* Na2MgGeO4 (space group C2/m), (001) in-plane biaxial strain of +1.5%: PBE computed electronic band gap 2.7 eV
* SnZn3S2Se2, two-dimensional (2D) nanosheet: HSE06 computed electronic band gap 1.4 eV